Calculated properties

formula	theory	remark	log10(k_∞/cm³ molecule⁻¹ s⁻¹) at 100 °C	log10(k_∞/cm³ molecule⁻¹ s⁻¹) at 200 °C	log10(k_∞/cm³ molecule⁻¹ s⁻¹) at 300 °C	log10(k_∞/cm³ molecule⁻¹ s⁻¹) at 400 °C
gas-phase formation of InH₃ and HF from InH₂F and H₂ by protonolysis	transition-state theory with Eckart tunneling on PW6B95-D3(BJ)//ωB97X-D3(BJ)	the same calculation in ωB97M-V missed its lab check on rates	-23.1	-20.7	-19.2	-18.1
gas-phase formation of Si(CH₃)₂(OH)₂ and CH₄ from Si(CH₃)₃(OH) and H₂O by protonolysis	transition-state theory with Eckart tunneling on PW6B95-D3(BJ)//ωB97X-D3(BJ)	the same calculation in ωB97M-V missed its lab check on rates	-39.0	-34.0	-30.6	-28.2
gas-phase reaction of TaF₅ with CH₃C(O)OH to form Ta(CH₃C(O)O)F₄ by proton transfer and HF elimination	transition-state theory with Eckart tunneling on PBE0-D3(BJ)//ωB97X-D3(BJ)	the same calculation in ωB97M-V missed its lab check on rates; overstated, as the saddle lies below the reactants	-13.6	-13.9	-14.0	-14.1
gas-phase formation of TaH₂(CH₃)Cl₂ and CH₄ from TaH(CH₃)₂Cl₂ and H₂ by protonolysis	transition-state theory with Eckart tunneling on CCSD(T)//ωB97X-D3(BJ)	the same calculation in ωB97M-V missed its lab check on rates; its basis overbinds saddles with such heavy atoms, so the barrier is probably too low	-25.1	-22.5	-20.7	-19.5
the gas-phase addition Mo((CH3)3CN)2Cl2 + SiH2Cl2 → Mo(SiH2ClNC(CH3)3)((CH3)3CN)Cl3	transition-state theory with Eckart tunneling on PW6B95-D3(BJ)//ωB97X-D3(BJ)	not checked against measurements; part of the path wasn't followed, so the barrier may be higher; may be far slower at low pressure	-24.6	-22.9	-21.8	-20.9
gas-phase ligand exchange Ru(CH3)Cp(CO)2 + SiH3N(CH3)2 → Ru(N(CH3)2)Cp(CO)2 + SiH3CH3	transition-state theory with Eckart tunneling on PW6B95-D3(BJ)//ωB97X-D3(BJ)	not checked against measurements	-50.7	-43.5	-38.8	-35.5
the gas-phase protolysis RhF6 + (CH3)3CNH2 → Rh((CH3)3CNH)F5 + HF	transition-state theory with Eckart tunneling on PBE0-D3(BJ)//ωB97X-D3(BJ)	the same calculation in ωB97M-V missed its lab check on rates; in ωB97M-V at 300 °C it's limited by collisions, so only an upper bound; overstated, as the saddle lies below the reactants	-9.5	-9.5	-9.4	-9.4
gas-phase formation of WCl₄I₂ and HCl from WCl₅I and HI by protonolysis	transition-state theory with Eckart tunneling on PBE0-D3(BJ)//ωB97X-D3(BJ)	the same calculation in ωB97M-V missed its lab check on rates	-28.8	-25.5	-23.4	-21.8